We ran r²SCAN on Zn4Ir2La3 (C2/m, #12) and found that its V_zz at the Ir nucleus is 27.8 ×10²¹ V/m², its asymmetry parameter η of the Ir EFG tensor is 0.97, its unsigned quadrupole coupling constant (QCC) of Ir is 548 MHz and its Ir NQR frequency ν_NQR (highest line) is 314 MHz.
When Ni5Fe (C2/m, #12) is calculated with r2SCAN + spin-orbit coupling, the orbital magnetic moment of iron with spins along [1 0 0.82] is 0.050 μB and the m_orb(Fe) for M ∥ b is 0.056 μB.
When Zn2PtCa2 (C2/m, #12) is calculated with r²SCAN, the V_zz at the Pt nucleus is -12.5 ×10²¹ V/m² and the asymmetry parameter η of the Pt EFG tensor is 0.29.
When Mn3SiS2F6 (C2, #5) is calculated with r2SCAN+U, the electron occupation of the 3d subshell per manganese atom is 5.2, the occupied Mn 3d band center relative to the valence band maximum is -3.08 eV, the electron occupation of the 3p subshell per silicon atom is 0.6, the occupied Si 3p band center relative to the valence band maximum is -7.68 eV, the electron occupation of the 3p subshell per sulfur atom is 5.2 and the occupied S 3p band center relative to the valence band maximum is -1.94 eV.
We ran r²SCAN on the 197Au Mössbauer resonance in Au2Pd6Nb (P4_2/mnm, #136) and found that its nuclear quadrupole splitting of Au is -1.14 mm/s, its V_zz at the Au nucleus is -10.7 ×10²¹ V/m² and its asymmetry parameter η of the Au EFG tensor is 0.23.
We ran r²SCAN on LaIrAl4Si2 (P4/mmm) and found that its V_zz at the Si nucleus is 0.59 ×10²¹ V/m².
When HgCa2Cl6 (C2/m, #12) is calculated with r2SCAN+rVV10, the V_zz at the Hg nucleus is 5.66 ×10²¹ V/m² and the asymmetry parameter η of the Hg EFG tensor is 0.01.
When ZnGeP2O8 (C2/m, #12) (evaluated at temperature T = 300 K) is calculated with r²SCAN, the median group velocity of heat-carrying phonons along the direction of highest thermal conductivity is 2.8 km s⁻¹.
We ran r²SCAN on TiV2Pt (Ama2) and found that its universal elastic anisotropy index is 0.09.
When Fe3Tl2S4 (1 0 1) (Ibam, #72) (outermost layer S, subsurface S, from the bulk band edges) is calculated with HSE, the surface ionization potential (IP) is 5.2 eV.
We ran r²SCAN on AuLaO (P4/nmm, #129) and found that its e⁻ polaron eff. mass is 0.35 mₑ.
We ran r²SCAN on Ir2MgY3 (P4/mmm, #123) and found that its unsigned quadrupole coupling constant (QCC) of Ir is 99.9 MHz and its Ir NQR frequency ν_NQR (highest line) is 50.0 MHz.
We ran r2SCAN+rVV10 on Tl(0001) on MgO(001) (rock salt structure) and found that its metal–substrate distance is 3.08 angstrom.
When N on O's site in Mg6TiO8 (Fm-3m) (site 24e at 0.23 0 0) is calculated with r2SCAN with HSE06 band edges, the number of unpaired electrons in the +3 charge state is 0.00.
We ran r2SCAN+rVV10 with HSE06 band edges on Pmmn CuTe(001) on I4/mmm Bi2O2Se(101) (remark: this method failed a lab check: a barrier's change between two metals on one substrate) and found that its electron barrier height is 0.55 eV.
When In3Sr5 (I4/mcm, #140) is calculated with r²SCAN, the Im ε_inter at ħω = 3 eV is 3.9 and the Im ε_inter at ħω = 5 eV is 3.8.
When the 197Au Mössbauer resonance in GaAu2Sr5 (I4/mcm, #140) is calculated with r²SCAN, the nuclear quadrupole splitting of Au is -1.57 mm/s, the V_zz at the Au nucleus is -14.1 ×10²¹ V/m² and the asymmetry parameter η of the Au EFG tensor is 0.56.
We ran r²SCAN on Pd3Ni2Co (Pmmn, #59) and found that its partial DOS of Co 3d states at E_F per eV and Co atom is 0.84, its partial DOS of Ni 3d states at E_F per eV and Ni atom is 0.68 and its partial DOS of Pd 4d states at E_F per eV and Pd atom is 0.41.
We ran r2SCAN with hybrid band edges on amorphous Ba0.6Al0.4O1.2 on a silicon substrate (remark: a learned potential made the glass; this method failed its lab check) and found that its conduction band offset (Ba0.6Al0.4O1.2 relative to Si) is 1.59 eV.
When ZnFeMn2 (Pmm2, #25) is calculated with r2SCAN + spin-orbit coupling, the m_orb(Fe) for M ∥ a is 0.050 μB, the m_orb(Zn) for M ∥ a is -0.002 μB, the m_orb(Fe) for M ∥ b is 0.049 μB and the m_orb(Zn) for M ∥ b is -0.002 μB.
When Fe2Cr3Si2 (R3m, #160) is calculated with r2SCAN + spin-orbit coupling, the magnetocrystalline anisotropy constant is -0.51 MJ/m³ and the MCA energy is -0.050 meV per magnetic atom.
When Rb5P2Br2 (Cmce, #64) is calculated with HSE, the maximum magnitude of the atomic-sphere moment μ(P) is 0.14 μB.
When CuSr3N2 (C2/c, #15) is calculated with r²SCAN, the ΔE_f is -0.5 eV per atom.
When Ga2Pt2ScY (P-3m1, #164) is calculated with r²SCAN, the V_zz at the Pt nucleus is 39.5 ×10²¹ V/m² and the asymmetry parameter η of the Pt EFG tensor is 0.00.
When Ir5MnV4 (P4/mmm, #123) is calculated with r²SCAN, the average volume per atom is 14 A^3/atom.
We ran r2SCAN+rVV10 on HgBiSb (C2/m) and found that its V_zz at the Hg nucleus is -26.0 ×10²¹ V/m², its asymmetry parameter η of the Hg EFG tensor is 0.05, its unsigned quadrupole coupling constant (QCC) of Hg is 244 MHz and its Hg NQR frequency ν_NQR (highest line) is 122 MHz.
When CuAuAl2O4 (P-6m2) is calculated with r²SCAN (remark: signs depend on the cell's orientation), the second-order non-linear optical coefficient d22 is 0.20 pm/V.
We ran HSE on Zr6BCl14 (Cmce, #64) and found that its calculated band gap is 0.6 eV.
When Sn2Ir2Sr (I4/mmm, #139) is calculated with r²SCAN, the V_zz at the Ir nucleus is -0.95 ×10²¹ V/m² and the asymmetry parameter η of the Ir EFG tensor is 0.00.
When LaIrSn3 (Pmn21) is calculated with r²SCAN, the V_zz at the Ir nucleus is -7.80 ×10²¹ V/m² and the asymmetry parameter η of the Ir EFG tensor is 0.78.
We ran r2SCAN with HSE06 band edges on the Ba self-interstitial in Ba3Nb2O18P4 (P-1, #2) (under the most favorable growth conditions for the defect) (remark: further charges may be stable) and found that its formation energy for E_F in the middle of the band gap is 0.15 eV.
We ran r2SCAN+rVV10 on YBiSe3 (R3m) and found that its √⟨u²⟩ per Cartesian component for Y at 298 K is 0.093 angstrom, its √⟨u²⟩ per Cartesian component for Bi at 298 K is 0.109 angstrom and its √⟨u²⟩ per Cartesian component for Se at 298 K is 0.099 angstrom.